Calculated properties

According to r2SCAN, BaPdSnSi2 in I4mm, tetragonal has an a of 4.618 Å, a lattice constant c of 10.56 Å, a crystal density of 6.175 g/cc, an average nearest-neighbor distance ⟨dNN⟩ of 2.738 Å, a d_min(Sn–first shell) of 2.789 Å and a maximum distance from Sn to its first-shell neighbors of 2.804 Å.

According to r2SCAN, Y2O2Se in P-3m1 (+3.6% biaxial strain in the (0001) plane) has an a of 3.970 Å, a lattice constant c of 6.635 Å, a crystal density of 5.294 g/cc, an average nearest-neighbor distance ⟨dNN⟩ of 2.375 Å, a d_min(O–first shell) of 2.218 Å and a maximum distance from O to its first-shell neighbors of 2.356 Å.

According to r2SCAN, In2PAs in P3m1, trigonal has an a of 4.238 Å, a lattice constant c of 6.967 Å, a crystal density of 5.141 g/cc and an average nearest-neighbor distance ⟨dNN⟩ of 2.583 Å.

According to r2SCAN, RbMgAgTe2 in I-4m2 (-1% uniaxial strain along [001]) has an a of 4.560 Å, a lattice constant c of 15.44 Å, a crystal density of 4.891 g/cc, an average nearest-neighbor distance ⟨dNN⟩ of 3.060 Å, a d_min(Te–first shell) of 2.858 Å and a maximum distance from Te to its first-shell neighbors of 2.858 Å.